First-principles data

| Compound | Symmetry | Case | Functional | Result |
|---|---|---|---|---|
| AlNi2KO6 | R-3, rhombohedral | Co_Ni defect | the study of a defect (r2SCAN, against HSE06's band edges) | defect formation energy at mid-gap under the most favorable growth conditions 0.68 eV |
| Be2CdHgTe4 | I-4, tetragonal | H_i defect | the study of a defect (r2SCAN, against HSE06's band edges) | defect formation energy at mid-gap under the most favorable growth conditions 2.01 eV |
| KAl2PSe2 | P-4m2 | As on Se's site | the study of a defect (r2SCAN, against HSE06's band edges) | defect formation energy at mid-gap under the most favorable growth conditions 0.61 eV; acceptor PL peak energy 1.20 eV; classical carrier capture barrier ΔEb 0.85 eV |
| double perovskite PtMgLa2O6 | - | Ca_La defect | the study of a defect (r2SCAN+rVV10, against HSE06's band edges, with one trapped carrier's self-interaction removed) | defect formation energy at mid-gap under the most favorable growth conditions -0.47 eV |
| NiB32As32 | P-43m, cubic | H_i defect | the study of a defect (r2SCAN, against HSE06's band edges) | defect formation energy at mid-gap under the most favorable growth conditions 2.13 eV |
| AlBe2CuSe4 | I-4, tetragonal | As_Se defect | the study of a defect (r2SCAN, against HSE06's band edges) | defect formation energy at mid-gap under the most favorable growth conditions 0.63 eV |
| AlSiAsO6 | P4_2nm, tetragonal | F_i defect | the study of a defect (r2SCAN, against HSE06's band edges) | defect formation energy at mid-gap under the most favorable growth conditions 6.50 eV; mid-gap formation enthalpy ΔHf of the F interstitial (Δμ_F = 0 relative to the element) 3.72 eV |
| Sc2WO6 | P321 | interstitial H | the study of a defect (r2SCAN, against HSE06's band edges, with one trapped carrier's self-interaction removed) | defect formation energy at mid-gap under the most favorable growth conditions -0.51 eV |
| KB5C | P3_1, trigonal | H_i defect | the study of a defect (r2SCAN+rVV10, against HSE06's band edges) | defect formation energy at mid-gap under the most favorable growth conditions 2.18 eV; E_f(H_i⁺, EF = E_VBM) 1.13 eV |
| BiSr2BaI3 | P4/mmm, tetragonal | H_i defect | the study of a defect (r2SCAN, against HSE06's band edges) | defect formation energy at mid-gap under the most favorable growth conditions 1.13 eV |
| IrPO4 | Cmcm, orthorhombic | H_i defect | the study of a defect (r2SCAN+rVV10, against HSE06's band edges, with one trapped carrier's self-interaction removed) | defect formation energy at mid-gap under the most favorable growth conditions 1.80 eV |
| BiAsO4 | I41/a | Be on Bi's site | the study of a defect (r2SCAN, against HSE06's band edges) | defect formation energy at mid-gap under the most favorable growth conditions 1.78 eV |